Calculated properties

Formula & System & Functional & Remark & Transition-state energy relative to that on the clean surface, both referenced to the gas phase [eV] \\
\hline
Ru(acac)2(CO)$_{2}$* → Ru(acac)2(CO)* + CO* step on ruthenium (0001) bearing 13.2 adsorbed Al atoms per nm² & 1.59 nm² cell, acac: acetylacetonate & rev-vdW-DF2 & this method missed its lab check on clean surfaces' barriers; the barrier may be far too high, as the path may not begin at the reactant's lowest pose; the surface itself rearranges; the search may have missed a lower arrangement of the layer; it binds differently on the clean surface & 0.90 \\
reaction Rh(C2H4)2(acac)* → Rh(C2H4)2* + acac* on Rh(211) precovered with 4.5 Si per nm² & 1.78 nm² cell, acac: acetylacetonate & r²SCAN+rVV10//rev-vdW-DF2 & the same calculation in rev-vdW-DF2 missed its lab check on clean surfaces' barriers; the slab's lower magnetic state isn't used; it binds differently on the clean surface & -0.25 \\